First-principles data

We ran r²SCAN on Hf on Zr's site in monoclinic ZrO2 (P21/c) (charge 0) and found that its atoms-in-molecules (AIM) charge of one oxygen atom 2.0 Å from the defect's center is -1.30 e, its O QTAIM charge (single atom, 2.1 Å from the defect centre, lower-valued of 2 site types there) is -1.36 e, its O Bader charge averaged over 2 atoms of the type with the higher signed value among 2 types 2.1 Å from the defect center is -1.30 e, its q_Bader(O) averaged over 3 atoms 2.2 Å from the defect center is -1.36 e, its atoms-in-molecules (AIM) charge of one zirconium atom 3.3 Å from the defect's center is 2.66 e and its q_Bader(Zr) averaged over 2 atoms 3.4 Å from the defect center is 2.66 e. We ran r²SCAN on V_Si–S_O in quartz (silicon dioxide) (P3221) (q = +2) and found that its atoms-in-molecules (AIM) charge of one oxygen atom 4.7 Å from the defect's center is -1.61 e, its atoms-in-molecules (AIM) charge of one oxygen atom 5.5 Å from the defect's center is -1.61 e and its q_Bader(Si) averaged over 2 atoms 5.7 Å from the defect center is 3.21 e. When the point defect As_O in monoclinic hafnia (P21/c) (+1 charge state, on the oxygen site with 3 hafnium neighbors between 2.04 and 2.14 Å) is calculated with r²SCAN, the atoms-in-molecules (AIM) charge of one oxygen atom 3.8 Å from the defect's center is -1.34 e, the atoms-in-molecules (AIM) charge of one oxygen atom 4.0 Å from the defect's center is -1.34 e, the atoms-in-molecules (AIM) charge of one oxygen atom 4.2 Å from the defect's center is -1.33 e, the atoms-in-molecules (AIM) charge of one oxygen atom 4.3 Å from the defect's center is -1.34 e and the atoms-in-molecules (AIM) charge of one oxygen atom 4.5 Å from the defect's center is -1.34 e. When a surface O atom (bonded to Ga and In, and to Zn of the adsorbate; 1.0 Å below the adsorbate-free surface's top heavy atom; one of 2 alike) beside reacted ZnEt2 (split into C2H5Zn (on O) and C2H5 (on In)) on InGaZnO4 (amorphous, bare surface) (coverage 0.86 × 10¹⁴ cm⁻²) is calculated with r2SCAN on r2SCAN+rVV10 geometries (remark: one small patch, and a learned potential made the glass; other products may be lower), the Bader atomic charge q(O) in the electronic ground state is -1.27 e, the Bader charge on core-ionised O, counting the hole's positive charge is -0.78 e and the spread of initial-state O 1s binding-energy shifts over like sites (maximum minus minimum) is 0.27 eV. We ran r²SCAN on an excess oxygen atom in a-Ti35Si22N43 (one structural model, energetically preferred site, distances to Ti: 1.94, 1.98, 2.05, 2.39 Å) (remark: a learned potential made the glass) and found that its Bader atomic charge q(O) is -1.25 e, its O partial volume (approx.) is 2.9 Å3, its change in the cell's magnetic moment on adding O is -2.04 μB and its maximum atomic displacement in the host (occurring for N) is 0.30 Å. When the point defect Co_i in corundum (aluminum oxide) (charge +3, atom: O with 1 Co at 1.88 Å and 4 Al at 1.90 to 2.15 Å, 1.9 Å from the defect) is calculated with r²SCAN, the ground-state q_Bader(O) is -1.49 e and the defect-induced change in the Bader charge on oxygen is 0.18 e. We ran r2SCAN on r2SCAN+rVV10 geometries on a surface O atom (bonded to H and 2 Zn; accepting an H bond from O; 0.2 Å above the adsorbate-free surface's top heavy atom) beside the adsorbed product of the step O-H* + InMe3 → O-InMe2* + CH4 on hydroxylated wurtzite ZnO(0001), with 5.6 bridging OH per nm² (coverage 0.92 per nm²) (remark: the slab has an unscreened polarization field; the product may have lower forms) and found that its Bader atomic charge q(O) in the electronic ground state is -1.30 e and its Bader charge on core-ionised O, counting the hole's positive charge is -0.81 e. When an O atom (bonded to 2 Si of the surface; one of 3 alike) of reacted O3 (split into 3 × O (on Si)) on dimerized (100) face of Si0.5Ge0.5, each dimer carrying OH on its silicon atom and H on its germanium atom, with the OH groups zigzagging from side to side along the row (coverage 0.82 × 10¹⁴ cm⁻²) is calculated with r2SCAN on r2SCAN+rVV10 geometries (remark: one random arrangement of the alloy; other products may be lower), the Bader atomic charge q(O) in the electronic ground state is -1.65 e, the Bader charge on core-ionised O, counting the hole's positive charge is -0.98 e, the core-hole-induced increase in the adsorbate's Bader electron count (overestimates CT) is 0.33 and the spread of initial-state O 1s binding-energy shifts over like sites (maximum minus minimum) is 0.27 eV. We ran r²SCAN on the point defect W_Ga in monoclinic gallium(III) oxide (+3 charge state, on the gallium site with 6 oxygen neighbors between 1.94 and 2.07 Å) and found that its average Bader charge of 2 O atoms 1.9 Å from the defect center (lower-valued of 2 types at that distance) is -1.22 e, its O Bader charge averaged over 2 atoms of the type with the higher signed value among 2 types 1.9 Å from the defect center is -1.15 e, its q_Bader(O) averaged over 2 atoms 2.0 Å from the defect center is -1.27 e, its q_Bader(Ga) averaged over 4 atoms 3.2 Å from the defect center is 1.99 e, its atoms-in-molecules (AIM) charge of one oxygen atom 3.4 Å from the defect's center is -1.28 e and its q_Bader(Ga) averaged over 4 atoms 3.4 Å from the defect center is 1.92 e.